First-principles data

hydroxylated α-Al2O3(0001), with 15.3 bridging OH per nm², O atom (in a molecule with no bond to the surface; bonded to C; accepting 2 H bonds from O) of intact adsorbed acetylacetone (enol), coverage 0.73 per nm² / r²SCAN on r²SCAN+rVV10 geometries / initial-state Bader charge of O (no core hole): -1.21 e
dried amorphous SiO2 surface with strained, exposed Si and a free OH density of 1.4 nm⁻², surface O atom (bonded to H and Si, and to Hf of the adsorbate; 0.2 Å below the adsorbate-free surface's top heavy atom) beside intact adsorbed HfI4, surface concentration Γ = 0.69 nm⁻² / r²SCAN on r²SCAN+rVV10 geometries (remark: one small patch, and a learned potential made the glass; the surface is metastable, as it has a lower form; at best metastable, as a reacted form is lower) / initial-state Bader charge of O (no core hole): -1.48 e / net Bader charge of the core-ionized oxygen atom, core-hole charge included: -1.12 e